Simulation summary

| Compound | Space group | Case | Method | Remark | Result |
|---|---|---|---|---|---|
| orthorhombic Co14 Fe1 Ga1 | Cmmm | - | r2SCAN | - | formation energy per atom 0.0 eV per atom |
| SnVO4 | Cmmm | - | r2SCAN+U | - | incompressibility 234 GPa |
| D023 MnPd3 | I4/mmm | - | r2SCAN | - | computed energy gap 0.0 eV |
| RhSbAs | P21/c | light: sun, lifetime: 1, gap: HSE06, bands: semilocal, shift: 0.16 | AMSET (on r2SCAN's bands) | with an input set by hand | electron mobility in the cell 467.1 cm² V⁻¹ s⁻¹; hole mobility μp in the solar cell 328.9 cm² V⁻¹ s⁻¹ |
| orthorhombic Au4 Sc3 Zn2 | Amm2 | (100) face | r2SCAN | - | E_surf 1.3 J m-2 |
| triclinic Al4 O11 Y4 | P1 | - | HSE06 | - | computed energy gap 2.8 eV |
| orthorhombic K2 Mg3 P4 Si1 | C222 | - | r2SCAN | - | theoretical density 2.07 g/cm3; decomposition energy ΔEd (compound minus competing phases) 29 meV per atom; energy of cohesion 3.19 eV per atom |
| orthorhombic Al1 In1 S2 Te1 | Cmc21 | - | a photovoltaic cell's simulation (drift-diffusion, with HSE06's gap and AMSET on r2SCAN's bands) | - | PV cell efficiency (lamp illumination) 12.69 %; FF under lamp light 78 %; short-circuit responsivity under the lamp spectrum 175 mA/W; open-circuit photovoltage under lamp light 0.93 V |